Computed values

Ba3PtBi3 [C2/m] by r2SCAN+rVV10 -> electrons per atom (filled shells, Bi 6p) 4.2, band centre from the Fermi level (filled shells, Bi 6p) -1.89 eV